TASK predicts that C_Si near the SiO2/4H-SiC heterointerface, model 3 with both polar faces (3.8 Å deep in 4H-SiC from interface 2, SiO2 on the (000-1) C face, 4-fold C-coordinated site) (remark: one site in one model; shallow levels aren't counted) has a stable charge across the gap of 4H-SiC of 0.00 e.